- Cu7Sn (Fm-3m): SevenNet-0 (machine-learned potential) longitudinal speed of sound in a polycrystal 4.176 km/s, transverse speed of sound in a polycrystal 1.837 km/s, elastic Debye temperature 261.0 K
- B2 MnPd, +1.2% biaxial strain in the (001) plane: WC (remark: not the ground state) net moment 2.19 μB per atom
- Sn3Se4Te2 (P3m1): r²SCAN+D3(BJ) density 6.114 g/cm³, mean distance to the nearest neighbour 2.797 Å, lattice constant a 3.992 Å, lattice constant c 18.25 Å, mean distance from the Sn site to its 6 nearest neighbours 2.924 Å
- CoPt3Ni3 (Imm2): GGA-PBEsol energy of formation -0.04 eV per atom
- Sn2Te3 (R-3m), +1.2% biaxial strain in the (0001) plane: LDA density of states within about 0.2 eV of the Fermi level 0.509 states/eV per atom, mean in-plane stress, positive in tension 0.356 GPa
- ordered In0.25Al0.75P0.25Sb0.75 (R3m): GGA-PBEsol energy of formation -0.15 eV per atom
- CmO2 (Fm-3m): PBEsol+U (remark: doubtful) density of states within about 0.2 eV of the Fermi level 0.612 states/eV per atom, mean Fermi velocity 2.239 10⁵ m/s, spin polarisation near the Fermi level 100 %
- CaNiSb2 (P4/nmm): GGA-PBEsol volume 22.4 Å³ per atom